Computed values

We ran HSE06 (relaxed in HSE06) on amorphous Ga2O3 with one O atom replaced by Cl (at an O site with original Ga–O bond lengths of 1.79, 1.86 and 1.98 Å) (remark: a learned potential made the glass; not checked against measurements; one site in one model; one of its charges may have a lower form; the ion has left its site, so it's more like an interstitial near a neutral vacancy; includes a lasting rearrangement of the glass) and found that its transition level below conduction band (+1/-1) is 0.35 eV.
When amorphous InGaZnO4 with one O atom replaced by F (original local environment of the O site: 1 Ga at 1.90 Å, 1 Zn at 2.13 Å, 2 In at 2.18 and 2.25 Å) is calculated with DD-PBE0 (remark: a learned potential made the glass; not checked against measurements; one site in one model; one of its charges may have a lower form), the transition level below conduction band (+1/-1) is -0.20 eV.